Computed values

Crystal & Symmetry & Case & Theory & Remark & Result \\
\hline
CaTiF6 & Fm-3m, #225 & - & RPA@r2SCAN & - & formation enthalpy -3.74 eV per atom \\
Ca2PdAu3Al2 & P3m1 & - & PBEsol & - & elastic stiffness constant C33 73.40 GPa; elastic stiffness constant C44 36.61 GPa; Poisson's ratio (Voigt–Reuss–Hill average) 0.304; longitudinal acoustic velocity (polycrystalline average) 3.616 km s⁻¹; S-wave velocity of the polycrystalline material 1.917 km s⁻¹; ΘD (elastic) 235.8 K \\
MgSn2As2 & Cmc2_1, #36 & uniaxial [100] strain of +1% & PBEsol & - & uniaxial stress σ (positive in tension) 0.543 GPa \\
Ti3PbO & Pm-3m & - & MS-B86bl & - & magnetization M 0.76 μB/atom \\
AgH4WNTe4 & I-4, #82 & - & HSE06+D3 & - & lattice parameter along the a axis 8.833 angstrom; lattice constant c 6.119 angstrom; crystallographic density Dx 5.706 g/cm3; mean nearest-neighbour distance 1.872 angstrom \\
CeTeF & P63/mmc & - & PBEsol & doubtful & electronic DOS in a window of about ±0.2 eV centered on the Fermi energy 3.852 states/eV per atom \\
Ca2GaNbO6 & I4/m, #87 & - & WC & - & theoretical smallest valence-to-conduction band gap at the same k-point 3.770 eV \\
Nb2NiBi & P21/m & +1% biaxial strain in the (010) plane, other dimensions held & r2SCAN+SOC & - & theoretical band gap 0.00 eV \\
Pb5ZnS3Te3 & P3m1, #156 & - & r2SCAN & - & theoretical band gap 0.82 eV \\
AuGaCl4 & P-1, #2 & - & rev-vdW-DF2 & - & average volume per atom 27.6 Å^3/atom \\
Yb2PdPtSb2 & P-4m2, #115 & - & mBEEF & 4f levels left out & theoretical band gap 0.00 eV \\
Ta3HfO8 & Cmmm & - & r2SCAN & doubtful: the cells may differ in a second way, such as a distortion that only some of them made, so their differences needn't come from the stated change & electronic DOS in a window of about ±0.4 eV centered on the Fermi energy 0.901 states/eV per atom \\
TiCrP & P-62m, #189 & +1.6% (0001) biaxial strain & r2SCAN & - & theoretical band gap 0.00 eV \\
TiPdGe & P-6m2 & - & HSE06 & doubtful & ⟨vF⟩ 4.093 10⁵ m/s \\
TiCuAl2 & P4/mmm, #123 & at the lattice parameters of TiPtAl2 & PBEsol & - & theoretical band gap 0.00 eV \\
CrAu3 & P63/mmc & spins parallel & PBEsol & - & lattice parameter along the a axis 5.681 angstrom; lattice constant c 4.709 angstrom; crystallographic density Dx 16.22 g/cm3; mean nearest-neighbour distance 2.819 angstrom \\
InSeO3F & P-1 & on the lattice of ScSeO3F & MN15 & - & strong optical absorption onset E_onset at 10 μm⁻¹ 7.122 eV; reflectance at 589 nm 7.448 %; refractive index at 589 nm 1.751; extinction coefficient at 589 nm 0.000; refractive index at 193 nm 2.090; extinction coefficient at 193 nm 0.000 \\
TaCoSi & F-43m & - & mBEEF & - & electron band mass 0.42 m_0 \\
Ga3BN2P2 & P3m1, #156 & P = 9 GPa & r2SCAN & - & relative volume change -6.423 % \\
Ba2RuHgO6 & Fm-3m, #225 & - & PBEsol & - & bulk modulus B 126 GPa \\
CuAgZnBr4 & P1, #1 & ordered P1 structure with 67% unlike-atom pairs & PET-OMAD-S (machine-learned potential) & - & formation enthalpy -0.60 eV per atom \\
CaLa2Zn6 & P6/mmm, #191 & - & HSE06 & - & theoretical band gap 0.00 eV \\
PbSc2ZrO6 & R32, #155 & - & QSGW & - & theoretical band gap 4.44 eV \\
CaRhBr6 & R-3, #148 & - & r2SCAN & - & formation enthalpy -1.16 eV per atom \\